HNbSSe (space group R3m) (2:2 superlattice) was studied in SevenNet-0+D3(BJ) (machine-learned potential), where its bulk modulus B equals 74 GPa.

Within vdW-DF2, a free-standing 2D crystal of NiTe (remark: doubtful) is found to have an electron work function of 5.00 eV.

YLuTa2S8 (space group P2/m) (1 + 1 superlattice) was studied in rVV10, where its formation enthalpy equals -1.48 eV atom⁻¹.

NaCuZrS3 (space group Cmcm) was studied in DFT (PBEsol), where its cell volume per atom equals 18.9 A^3/atom.

Cr4NbV (space group F-43m) (1:1 superlattice) was studied in DFT (PBEsol), where its cell volume per atom equals 12.8 A^3/atom.

Within DFT (r2SCAN), ordered Hg0.5Cd0.5S0.5Se0.5 (space group R3m) is found to have a mass per unit volume of 6.398 g/cm^3, an average nearest-neighbor distance of 2.586 Å, a cell length a of 4.269 Å, a lattice constant c of 41.84 Å and an average nearest-neighbor distance around Se (CN = 4) of 2.652 Å.

Within DFT (r2SCAN), TiNbMoCu (space group Pmmm) (1 + 1 superlattice) is found to have a cell volume per atom of 15.5 A^3/atom.

Within DFT (PBEsol), AgAuC2O6 (space group R-3) (1:1 superlattice) is found to have a cell volume per atom of 11.4 A^3/atom.